Calculated properties

HSE06 predicts that hexagonal PtSn (P6$_{3}$/mmc, No. 194) (on the lattice of TiSn) has a theoretical energy band gap of 0.00 eV. Experiment gives unstrained PtSn (B8_1, P63/mmc) a band gap of 0 eV (a metal, no gap).
r2SCAN gives tetragonal TiPd (P4/nmm, No. 129) a ρ(300 K) of 25.2 μΩ-cm.
MACE-MPA-0 (machine-learned potential) predicts that spinel MgV2O4 (Fd-3m) (+2% biaxial strain in the (001) plane) (remark: not the ground state) has a strain energy E$_{s}$ of 5.431 meV atom⁻¹ and an average in-plane stress (tensile positive) of 3.791 GPa.
PBEsol predicts that tetragonal TaRh$_{3}$Zn$_{2}$ (P4/mmm, No. 123) has a C$_{44}$ of 88.57 GPa, a Hill-averaged Poisson ratio of 0.348, a v$_{L}$ (polycrystal) of 4.970 km/s, a v$_{t}$ (polycrystal) of 2.398 km/s and a θ$_{D}$ from the mean sound velocity of 332.2 K.
r2SCAN gives cubic Ti$_{2}$MoCu (Fm-3m, No. 225) an average DOS within approximately ±0.2 eV of the Fermi level of 0.764 states/eV per atom, an average band velocity magnitude at E$_{F}$ of 3.743 10⁵ m/s, a ħω_p (directional average) of 4.611 eV and a directionally averaged resistivity–mean free path product of 9.310 10⁻¹⁶ Ω m².
PBEsol predicts that orthorhombic Cu$_{2}$IrAg (Pmmm, No. 47) has a bulk elastic modulus of 180 GPa.
PBEsol predicts that rhombohedral TiNb$_{5}$C$_{3}$ (R3, No. 146) (remark: without LO-TO splitting) has a highest Γ-point phonon frequency of 655 cm⁻¹.
r2SCAN predicts that tetragonal BaMgAg$_{2}$Al (I-4m2, No. 119) has a formation energy per atom of -0.21 eV atom⁻¹.